DFT results

Q: What does N12-SX give for SbPOCl₈ [Pnma, No. 62]?
A: The computed band gap is 3.33 eV.

Task: estimate the PBEsol+DMFT result for Ag₂PdO [Cmcm, No. 63].
Answer: computed band gap 0.00 eV